1. ZrSSe (space group P-3m1): PBE0@PBE calculated direct gap Eg,dir 2.959 eV
2. GaNbO4(110) surface (space group C2/m), 10.8 Å film: PBEsol valence band maximum below the vacuum level 7.2 eV
3. PbSb2O6-type SrSb2O6, V_O[0] defect, 27-atom cell, from the pure elements: PBE energy of formation 3.5 eV
4. MgZn2HgSe4 (space group Pmm2), Cl_Se defect (next to 2 Hg and 2 Zn), 1 in 16: PBE lattice parameter along the a axis 4.182 angstrom, length of lattice vector b 8.347 angstrom, cell parameter along the c axis 6.061 angstrom, average distance from the impurity site to the 4 nearest atoms 2.822 angstrom, relative change in mean atomic volume 1.633 %
5. TiNbAl6 (space group Cmmm): PET-OMAD-S (machine-learned potential) isotropic aggregate VS 4.673 km/s, Debye temperature derived from elastic moduli 612.9 K
6. beta-TiCl3 (space group P6_3/mcm): LDA maximum local spin moment 0.016 μB
7. Sc2In2AlN5 (space group C2/m): MACE-MPA-0 (machine-learned potential) Voigt–Reuss–Hill shear modulus 107.9 GPa, VRH-averaged elastic modulus E 270.7 GPa, Hill-averaged Poisson ratio 0.254, polycrystalline P-wave velocity 7.396 km/s, isotropic aggregate VS 4.245 km/s, Debye temperature derived from elastic moduli 621.0 K
8. PdNi4 (space group R-3m): MEAM (force field) elastic modulus C44 68.15 GPa, Hill-averaged Poisson ratio 0.316, polycrystalline P-wave velocity 5.541 km/s, isotropic aggregate VS 2.873 km/s, Debye temperature derived from elastic moduli 419.2 K
9. MgSiO3 (space group C2/m): LDA average electron effective mass 0.42 m_e
10. HfZrGe2O8 (space group C2), neutral Ge vacancy (site 2 of 2), 24-atom cell: r2SCAN net spin magnetization integrated over the cell 4.001 μB, maximum local spin moment 0.694 μB
11. Pb6S5Se(110) surface (space group P2/m), 7.4 Å film: BLYP valence band maximum below the vacuum level 4.7 eV
12. SiC (space group P6_3/mmc): r²SCAN+D3(BJ) density of states within about 0.2 eV of the Fermi energy 0.093 states/eV per atom